Calculated properties

| Formula | Symmetry | Functional | Result |
|---|---|---|---|
| Nb4B2SnTe | P-6m2, #187 | PBEsol | elastic constant C33 258.4 GPa; elastic constant C44 134.4 GPa; Voigt-Reuss-Hill Poisson ratio ν_VRH 0.261; aggregate compressional wave velocity VP 5.881 km/s; S-wave velocity of the polycrystalline material 3.344 km/s; Debye temperature derived from elastic moduli 437.3 K |
| BaCaZn | P4/nmm | HSE06 | elastic constant C33 27.56 GPa; elastic constant C44 8.61 GPa; Voigt-Reuss-Hill Poisson ratio ν_VRH 0.228; aggregate compressional wave velocity VP 3.010 km/s; S-wave velocity of the polycrystalline material 1.787 km/s; Debye temperature derived from elastic moduli 175.8 K |
| Sc3CdGa2 | P4/mmm | HSE06 | elastic constant C33 100.4 GPa; elastic constant C44 76.30 GPa; Voigt-Reuss-Hill Poisson ratio ν_VRH 0.265; aggregate compressional wave velocity VP 5.043 km/s; S-wave velocity of the polycrystalline material 2.852 km/s; Debye temperature derived from elastic moduli 349.1 K |
| GaB2NSb2 | P3m1, #156 | PBEsol | elastic constant C33 244.3 GPa; elastic constant C44 55.69 GPa; Voigt-Reuss-Hill Poisson ratio ν_VRH 0.234; aggregate compressional wave velocity VP 5.665 km/s; S-wave velocity of the polycrystalline material 3.338 km/s; Debye temperature derived from elastic moduli 435.8 K |
| Ti4ZnInP2 | P-6m2 | PBEsol | elastic constant C33 171.3 GPa; elastic constant C44 78.37 GPa; Voigt-Reuss-Hill Poisson ratio ν_VRH 0.283; aggregate compressional wave velocity VP 5.833 km/s; S-wave velocity of the polycrystalline material 3.211 km/s; Debye temperature derived from elastic moduli 415.3 K |
| ZnPbPAs | R3m, #160 | PBEsol | elastic constant C33 108.2 GPa; elastic constant C44 17.91 GPa; Voigt-Reuss-Hill Poisson ratio ν_VRH 0.302; aggregate compressional wave velocity VP 3.796 km/s; S-wave velocity of the polycrystalline material 2.022 km/s; Debye temperature derived from elastic moduli 231.1 K |
| β′-TiCu4 | - | PBEsol | elastic constant C33 193.4 GPa; elastic constant C44 97.73 GPa; Voigt-Reuss-Hill Poisson ratio ν_VRH 0.343; aggregate compressional wave velocity VP 5.391 km/s; S-wave velocity of the polycrystalline material 2.638 km/s; Debye temperature derived from elastic moduli 383.8 K |
| Co4AsP3SeS3 | R3 | PBEsol | elastic constant C33 296.8 GPa; elastic constant C44 143.5 GPa; highest phonon frequency at q = 0 for the cell used in the calculation 437.1 cm⁻¹; mixing enthalpy with respect to R3 Co4P4SeS3 and R3 Co4As4SeS3 18.96 meV per atom; Voigt-Reuss-Hill Poisson ratio ν_VRH 0.197; aggregate compressional wave velocity VP 7.496 km/s |